crystal; space group; system; method; remark; result
wurtzite gallium nitride; P6₃mc; Si-for-Ga substitution paired with a Li-for-Ga substitution (SiGa–LiGa), charge 0, Cs symmetry, local vibrational mode: the 7th highest of 11, in a phonon gap; r²SCAN; -; "fractional contribution of the defect's lithium atom to the kinetic energy of the mode 0.02; tilt of the defect Si atom's oscillation direction away from the c-axis 64 degrees"
Cl adsorbed on clean In₀.₅Ga₀.₅As(110), coverage 2.7 nm⁻²; -; reaction Cl(g) → Cl(surface), lateral cell area of 1.46 nm²; r²SCAN+rVV10; "this method missed its lab check on metals; a rebuilt layer, which a real surface needn't reach; the alloy is an ordered stand-in"; mean reaction energy between zero coverage and this coverage -3.34 eV
clean m-HfO₂(1̄11); -; "surface Hf atom (bonded to 6 O, and to O of the adsorbate; 1.3 Å below the adsorbate-free surface's top heavy atom) beside intact adsorbed AlMe2(OiPr), at a coverage of 0.76/nm²"; r²SCAN ΔSCF on r²SCAN+rVV10 geometries; "its lab check passed, but had no case like this; its calibration, in a metal, may not carry over; less sure for a transition metal in a compound"; BE(Hf 4f7/2) relative to E_vac of the surface prior to adsorption (single-line experimental calibration) 21.63 eV
face-centered cubic gold; -; vacancy-mediated Nb diffusion on the Au sublattice, path: the lowest for long-range travel; r²SCAN; the same calculation in PBEsol missed its lab check; "minimum eigenvalue of ΔPij = Pij(saddle) − ⟨Pij(ground state)⟩, averaged over orientations, P being the elastic dipole tensor (positive for expansion) 1.0 eV; ΔP2 (ΔP1 ≤ ΔP2 ≤ ΔP3), principal values of the saddle-point elastic dipole minus the orientation-averaged ground-state dipole, positive = expansive 1.6 eV; largest eigenvalue of ΔPij = Pij(saddle) − ⟨Pij(ground state)⟩ averaged over orientations (positive for lattice expansion) 8.0 eV"